crystal  system  method  remark  result
regular network O atom close to the interface of amorphous HfO2 on amorphous InGaZnO4  0.9 Å into the amorphous InGaZnO4 from interface 2, total charge +1, reaction: O-H → H on another O, sought towards the channel's middle  r2SCAN meta-GGA  one path at one site in one model; not checked against measurements  forward barrier height 0.99 eV; back-reaction barrier, Eb,rev 0.76 eV; total-energy change from initial to final state 0.23 eV
oxygen vacancy near the interface between a HfO2/SiO2 stack and Si0.75Ge0.25(001) strained to the silicon lattice  2.6 Å into the amorphous SiO2 from interface 1, the upper (001) face of Si0.75Ge0.25 against SiO2, total charge 0, reaction: among the atoms of Si-Si + H2, a step that breaks H-H and forms Hf-O, Si-H and Si-H  r2SCAN+rVV10  one path at one site in one model; a more direct path may be much lower; the reactants have a lower arrangement; not checked against measurements  forward barrier height 1.49 eV
dangling bond on an N atom bonded to two Si, near Si3N4/polar-Al0.25Ga0.75N interfaces  3.3 Å into the amorphous Si3N4 from interface 2, the N face, (000-1), of Al0.25Ga0.75N against Si3N4, total charge 0, reaction: N• + H2 → N-H + H  HISS  one path at one site in one model; the released atom ends up bonded, not free; an end point may not be fully relaxed; more than one step, with one saddle converged; the reactants have a lower arrangement; not checked against measurements  forward barrier height 0.59 eV
Ge3≡Ge• dangling bond near the SiO2/Ge(001) interface  0.7 Å into the Ge from interface 1, total charge 0, reaction: Ge• + H2 → Ge-H + H  HISS  one path at one site in one model; not checked against measurements  forward barrier height 1.46 eV; back-reaction barrier, Eb,rev 0.11 eV; total-energy change from initial to final state 1.35 eV